Pd2GeSi (space group P21), (100) surface, 14.8 Å film by DFT (PBE) => density of states within about 0.2 eV of the Fermi level 0.372 states/eV per atom
(11-20)-oriented SnSi₂Ge₃ surface (space group P3m1), 6.1 Å film, hydrogen-capped by r2SCAN meta-GGA => theoretical smallest direct gap 1.705 eV
(11-20)-oriented dimolybdenum nitride surface (space group R-3m), 7.3 Å film by PET-OMat-S (machine-learned potential) => surface energy 2.5 J/m²
4H-tin(IV) sulfide, free-standing 2D crystal, 3 layers by DFT (PBE) (remark: doubtful) => electron affinity 5.6 eV; vs experimental value: SnS2 (P-3m1): electron affinity = 4.16 eV (single crystal, 300 K, slight surface contamination, possible band bending, XPS and IPES)